Simulation summary

HfO2 (Pca21), Y on Hf's site next to interstitial H, charge +1, spin 1/2, about C1 symmetry by r²SCAN on HSE06 geometries (remark: the electron may be partly the host's own) → net spin on all the H atoms 0.00 electrons, net spin on all the Hf atoms -0.04 electrons, net spin on all the O atoms 1.04 electrons, net spin on all the Y atoms 0.00 electrons